Computed values

vdW-DF2 gives an Al-on-Zn substitution in Zn4NiRh2 in I4/mmm (sublattice concentration 1/16) (remark: doubtful: it includes the strain energy of another functional's geometry) a ΔE_sub of -1.1 eV.
rVV10 gives Ba substituting for La in fergusonite LaNbO4 in C2/c (1 in 4) (remark: doubtful: it includes the strain energy of another functional's geometry) a ΔE_sub of 4.3 eV.
MS-PBEl gives a Na-on-Zr substitution in MAX-phase InZr2N (sublattice concentration 1/16) (remark: doubtful: it includes the strain energy of another functional's geometry) a ΔE_sub of 2.2 eV.
DFT-HSE06 predicts that a P-on-S substitution (next to 4 Cd) in ordered Cd0.75Hg0.25S in P-4m2 (sublattice concentration 1/16) has a ΔE_sub of 2.8 eV.
DFT-HSE06 gives a Ni-on-Al substitution (11-fold site) in δ-Al3Pd2 (sublattice concentration 1/27) (remark: doubtful) a ΔE_sub of 1.8 eV.
DFT-r2SCAN gives a P-on-As substitution in SnZr4C2As in P-6m2 (sublattice concentration 1/4) a ΔE_sub of -0.3 eV.
DFT (LDA) gives Bi substituting for Sb in Ba2Mg4Sn3Sb in P-4m2 (1 in 4) (remark: doubtful: it includes the strain energy of another functional's geometry) a ΔE_sub of 0.2 eV.
r2SCAN+D3(BJ) predicts that an In-on-Sn substitution (site 4 of 5) in ordered SnS0.8Se1.2 in P3m1 (sublattice concentration 1/15) has a ΔE_sub of 0.4 eV.
DFT (LDA) predicts that a Sn-on-Ga substitution in Ga2Ag2Se3Te in C2 (sublattice concentration 1/8) (remark: doubtful: it includes the strain energy of another functional's geometry) has a ΔE_sub of 1.3 eV.
DFT-r2SCAN gives Hg substituting for Cd (next to 4 Se) in Cd3Zn2Se2Te3 in Cm (1 in 9) a ΔE_sub of 1.0 eV.
AM05 gives a Sb-on-P substitution in Pt5MgP in P4/mmm (sublattice concentration 1/4) (remark: doubtful: it includes the strain energy of another functional's geometry) a ΔE_sub of 1.8 eV.
r2SCAN+D3(BJ)-ATM predicts that W substituting for Ru (site 1 of 3) in Ru2Ge3 in P-4c2 (1 in 16) (remark: doubtful: it includes the strain energy of another functional's geometry) has a ΔE_sub of 2.7 eV.